DFT results

substitutional S on the site of a threefold N with two Ga and one Al neighbours, near the SiO2/polar Al0.25Ga0.75N interface, 1.1 Å into the Al0.25Ga0.75N from interface 2, the N face, (000-1), of Al0.25Ga0.75N against SiO2
functional: hybrid DFT (HSE06)
remark: one site in one model; not checked against measurements
passivation reaction energy (negative if exothermic) exchanging atoms with orthorhombic S8 and N2 molecules (Fermi level at mid-gap of Al0.25Ga0.75N): -1.51 eV